Calculations on TaNbW₂O₈(010) surface (space group Cmmm) (7.0 Å slab) with LDA yield a N(E) within ~0.2 eV of E_F of 0.349 states/eV per atom. With PBEsol, we obtain for L10 PdPt(101) surface (9.1 Å slab) a N(E) within ~0.2 eV of E_F of 2.006 states/eV per atom. Calculations on a (001) film of Ta (about 10 Å thick, with Ti for the outermost Ta) with PBEsol yield a N(E) within ~0.2 eV of E_F of 1.384 states/eV per atom. With r2SCAN, we obtain for LaRhGe₃(100) surface (space group I4mm) (6.6 Å slab) a N(E) within ~0.2 eV of E_F of 0.333 states/eV per atom. Calculations on a free-standing 2D crystal of NbMoSe₄ (space group Cm) (2 layers thick) with LDA yield a N(E) within ~0.2 eV of E_F of 0.634 states/eV per atom. Calculations on Ti₂CN(112̄0) surface (space group R3̄m) (6.0 Å slab) with LDA yield a N(E) within ~0.2 eV of E_F of 0.539 states/eV per atom. With BLYP, we obtain for Pt₃Au₂Cu (space group C2/m) a N(E) within ~0.2 eV of E_F of 0.510 states/eV per atom. Calculations on a free-standing 2D crystal of tetragonal iron telluride (3 layers thick) with PBE+D3(BJ) yield a N(E) within ~0.2 eV of E_F of 0.621 states/eV per atom, an electron spin polarization in an energy window around E_F of 19.33 % and a maximum local spin moment of 2.046 μB. With PW91, we obtain for In₂CO (space group P3m1) a N(E) within ~0.2 eV of E_F of 0.201 states/eV per atom. Calculations on NiAs-type vanadium phosphide (space group P6₃/mmc) with PBEsol yield a N(E) within ~0.2 eV of E_F of 0.608 states/eV per atom. With RPBE, we obtain for Cs2ZrPAs (space group Immm) a N(E) within ~0.2 eV of E_F of 1.146 states/eV per atom. With PBEsol, we obtain for a slab model of the (111) surface of nickel disilicide (NiSi₂) (~9 Å thick, outermost Si replaced by Mo) a N(E) within ~0.2 eV of E_F of 0.634 states/eV per atom, an electron spin polarization in an energy window around E_F of 79.71 % and a maximum local spin moment of 1.434 μB.